Computed values

## one Hf atom on free-standing monolayer 1H-MoS2 with O substituting both S atoms of one column, at the saddle point for penetration through the sheet
r2SCAN+rVV10 results
shortest Hf–S interatomic distance: 2.58 Å
E_def of the sheet: 8.27 eV

## the reaction cyclo[CH(SiCl2)CHCHCHCH]* → (Cp)* + SiCl2* on Si/Ti-terminated C54-TiSi2(131) (axes a < b < c)
rev-vdW-DF2 results
remark: this method missed its lab check
forward activation barrier from the adsorbed reactant: 0.76 eV

## the reaction (CH3)2NNH2* → N(CH3)2* + NH2* on Mo(110) precovered with 1.8 CH2CHCHCH2 per nm², 1.12 nm² cell
harmonic transition-state theory on optB88-vdW//rev-vdW-DF2 results
remark: the same calculation in rev-vdW-DF2 missed its lab check on clean surfaces' barriers; the layer has a lower arrangement that the search missed; any barrier to entering the layer is left out; may be too fast, as any rise to the separated fragments isn't counted
common logarithm of the reaction probability per surface collision from the gas phase at 300 °C, layer blocking not included: 0.0

## pristine MgO(100), O atom (bonded to C and Si, and to Mg of the surface; one of 4 alike) of intact adsorbed Si(OEt)4, surface coverage 0.71 nm⁻²
r2SCAN ΔSCF on r2SCAN+rVV10 geometries results
remark: its lab check passed, but had no case like this
binding energy E_b of the oxygen 1s level with respect to the vacuum level of the surface without adsorbates (calibrated to one measured line): 536.44 eV
O 1s binding energy shift relative to the substrate peak: 2.57 eV
O 1s CLS in the initial-state approximation, relative to the substrate peak: 2.07 eV
ΔBE_final(O 1s) vs. substrate peak: 0.50 eV

## amorphous Ga-Zn-O with Ga:Zn = 5:1, Ga atom (bonded to 5 O; to 4 O without the defect; 3.38 Å from the defect) at an O vacancy holding two H (charge 0; as two H on metals; the missing O was bonded to 3 Ga; nearest metals Ga at 1.7 Å, Ga at 1.9 Å, Ga at 2.1 Å, Zn at 2.9 Å and Ga at 3.0 Å)
HSE06 on r2SCAN geometries results
remark: such values missed their lab check; a learned potential made the glass
C_Q (e²qQ/h) of ⁷¹Ga: 13.0 MHz

## F-covered α-cristobalite SiO2(101) (F coverage = 4.9 nm⁻²), C atom (bonded to 3 H and Si; one of 2 alike) of intact adsorbed SiMe2(NMe2)2, surface coverage 0.61 nm⁻²
r2SCAN ΔSCF on r2SCAN+rVV10 geometries results
remark: its lab check passed, but had no case like this
binding energy E_b of the carbon 1s level with respect to the vacuum level of the surface without adsorbates (calibrated to one measured line): 290.56 eV

## aqueous hydrolysis by water of the Zr-O bond in the zirconium silicate cluster model ZrF3-OSi(OH)3, hydrolysis pathway, in pure water, 3 extra water molecules treated explicitly
ωB97M-V/SMD//B3LYP-D4 results
remark: this method missed its lab check; includes the metal's uptake of water; the metal may hold too few waters; forms with a further bridge, which can be much lower, were left out
G(reactant complex) − G(separated reactants) at 25 °C: -77.7 kJ mol⁻¹
relative Gibbs free energy of the Zr–O cleavage TS at 25 °C (separated reactants = 0): -24.7 kJ mol⁻¹
free energy of the product complex with respect to the isolated reactants at 25 °C: -53.0 kJ mol⁻¹

## P on Si's site with added H near the interface of HfO2/SiO2 on Si(001), d = 2.1 Å into Si, interface 1: upper Si(001)/SiO2
HSE06 results
remark: one site in one model
total spin magnetization in charge state +1: 1 Bohr magnetons
largest atomic Hirshfeld spin population, on Si, charge state +1: 0.34 Bohr magnetons

## an extra Be atom in amorphous Ti42Si8N50, relaxed from the largest voids, mean over sites
r2SCAN results
remark: a learned potential made the glass
m_Be at the transition state (TS) of the lowest-barrier hop: 0 Bohr magnetons
first-neighbor distance of Be at the saddle of the hop with the lowest activation energy: 1.61 Å

## monoclinic HfO2 in No. 14, Si_{Hf}–Ta_{Hf}, charge +1, atom: Ta with 7 O at 1.96 to 2.24 Å, part of the defect
r2SCAN results
ground-state Bader charge of Ta: 2.95 e

## aqueous oxidation of the Si-Si bond of SiH(OH)-SiH2 in the ring SiH(OH)(SiH2)3 (a cluster model of amorphous silicon) by H2O2, 3 more waters included explicitly, 1 mol dm⁻³ etchant, oxidation proceeds stepwise
PBE0-D3(BJ)/SMD//B3LYP-D4 results
remark: this method missed its lab check
ΔG‡ at 25 °C (maximum rise in G from the reactants or any prior minimum): 65.7 kJ mol⁻¹
log10 of the reaction rate per bond in 1/s from the Eyring equation at 25 °C with 1 M etchant: 1.3

## a-InGaZnO4 with 6.9 surface OH sites per nm², band of the umbrella of CH3 bonded to C (mixed with the bend of CH bonded to two C and O; 2 modes per cell) at the reacting site after the step O-AlMe(OiPr)* + H2O → O-Al(OH)(OiPr)* + CH4 (earlier: AlMe2(OiPr) monomer binds at O-H and loses Me as CH4), lateral cell size 1.2 nm²
rev-vdW-DF2 results
remark: not checked against measurements; one small patch, and a learned potential made the glass; the product may have lower forms
infrared intensity I_⊥ (per cell, field perpendicular to the surface plane): 5.2 km/mol